crystal & system & method & remark & activation barrier from the adsorbed reactant [eV] \\
\hline
fragmentation of an adsorbed star-shaped C4 cluster into adsorbed CCC and a carbon adatom on aluminum-terminated RuAl(100) & star-C4: three bare carbon atoms around a fourth & rev-vdW-DF2 & this method missed its lab check & 0.37 \\